formula, system, functional, remark, D(0 K) [eV]
gas-phase fragmentation of the TiCl4(PH3)⁻ anion to TiCl3(PH3)⁻ and atomic chlorine, -, ωB97M-V//ωB97X-D3(BJ), not checked against measurements; far from the other functionals, 4.09
gas-phase dissociation BCl3(NCMe)⁻ → BCl2(NCMe)⁻ + Cl, NCMe: acetonitrile, ωB97M-V//ωB97X-D3(BJ), not checked against measurements, 3.40
gas-phase dissociation Ir(EtCp)(CO)⁻ → Ir(CO)⁻ + EtCp, -, ωB97M-V//ωB97X-D3(BJ), not checked against measurements, 3.83
gas-phase fragmentation of the GaBrI⁻ anion to GaBr⁻ and atomic iodine, -, ωB97M-V//ωB97X-D3(BJ), not checked against measurements, 3.72